Compound	Space group	Case	Functional	Remark	Result	observed
ordered Sn₀.₂₅Ge₀.₆₂₅Si₀.₁₂₅	R3m	neutral Si_Ge center (site 2 of 5), supercell size: 32 atoms, reference: pure elements	r2SCAN meta-GGA	-	formation energy E_f 0.1 eV	-
α-sodium metavanadate	C2/c	(001) surface plane, 11.1 Å thick film	DFT (PBE)	-	E_vac − E_CBM 3.6 eV	-
ordered InSe₀.₅S₀.₅	P6̄m2	Sb_Se center, doped with 12.5% antimony	DFT-LDA	doubtful	cell spin magnetic moment 0.367 μB; largest atomic spin magnetic moment 0.193 μB	-
HfZr5N8	R-3m	-	PET-MAD-S 1.6 (machine-learned potential)	-	compression modulus 220 GPa	-
Sr₂Ca₂Bi₂O	Imm2	(100) surface plane, 7.2 Å thick film	DFT (PBEsol)	-	work function 3.3 eV	-
nantokite (copper(I) chloride)	-	(110) surface plane, 11.2 Å thick film	PET-OMAD-S+D3(BJ) (machine-learned potential)	-	surface energy 0.1 J m-2	-
KLaO₂	R3̄m	neutral V_K center, 28 atoms/cell	DFT (PBEsol)	-	cell spin magnetic moment 0.999 μB; largest atomic spin magnetic moment 0.081 μB	-
Sr₂TiGeO₆	Fm3̄m	-	DFT (PBE)	-	theoretical largest energy gap near the Fermi level 2.801 eV; theoretical HOMO-LUMO energy gap ΔE_HL 2.801 eV	-
ordered AlAs₀.₂₅Sb₀.₇₅	Amm2	-	DFT (PBEsol)	-	formation energy per atom -0.2 eV/atom	-
Sc2TiSiO7	Cm	-	DFT (PBEsol)	-	Hill shear modulus 57.58 GPa; polycrystalline Young's modulus (Hill) 152.7 GPa; maximum zone-centre vibrational frequency of the computational cell 994.7 cm-1; formation energy referenced to the C2/m phases of Sc₂Si₂O₇ and Sc₂Ti₂O₇ 7.624 meV per atom; Poisson's ratio (Voigt–Reuss–Hill average) 0.326; v_L (polycrystal) 8.067 km s⁻¹	-
TaW₂Mo	C2/c	-	r²SCAN+rVV10	-	theoretical VBM–CBM gap 0.0 eV	-
MgScAlO4	R3m	Pb substituting for Al, 1 in 4	PET-OMat-S (machine-learned potential)	-	substitutional energy 7.2 eV	-
D022 tantalum trialuminide	-	(100) surface plane, 5.8 Å thick film	DFT (PBEsol)	doubtful: it includes the strain energy of another functional's geometry	surface energy 2.2 J m-2	-
manganese selenide (MnSe)	Fm3̄m	(001) surface plane, 7.7 Å thick film	DFT-LDA	-	surface energy 0.6 J m-2	-
NbWTe4	Cm	-	PBE+D3(BJ)	-	a 13.52 Å; b 3.585 Å; c lattice constant 6.195 Å	-
TiBrCl	P4/nmm	(100) surface plane, 11.0 Å thick film	DFT-LDA	-	VBM depth below vacuum 4.1 eV	-
B4 magnesium oxide	-	-	HSE06@PBE	-	theoretical minimum direct energy gap 5.147 eV	MgO (rocksalt, Fm-3m): band gap 7.77 eV (300 K)
Al₄P₂S₃	P6̄m2	-	PET-MAD-S 1.6 (machine-learned potential)	-	Hill shear modulus 30.82 GPa; polycrystalline Young's modulus (Hill) 82.23 GPa; elastic tensor component C11 164.2 GPa; elastic tensor component C12 75.50 GPa; elastic tensor component C13 34.06 GPa; elastic tensor component C33 138.4 GPa	-
TiW	Cmmm	(100) surface, 6.3 Å film	DFT (PBEsol)	-	work function 3.9 eV	-
Ti2Ru2IrRhAl2	I4mm	Ni substituting for Ir, 1 in 4	r²SCAN+rVV10	-	density of states within about 0.4 eV of the Fermi energy 0.304 states/eV per atom	-
Ce₂ZrS₆	P3̄m1	-	r2SCAN meta-GGA	-	theoretical largest energy gap near the Fermi level 0.266 eV; theoretical HOMO-LUMO energy gap ΔE_HL 0.266 eV	-
Ca2Sn	Pnma	(001) surface, 14.4 Å film	r2SCAN meta-GGA	-	work function 3.2 eV	-
KYC₄	C2/m	-	DFT (PBE)	-	transverse sound velocity v_t of the polycrystalline aggregate 2.633 km s⁻¹; θ_D from elastic constants 332.4 K	-
ZnAl2O4	I41/amd	-	DFT (PBE)	-	a 5.783 Å; c lattice constant 8.176 Å	-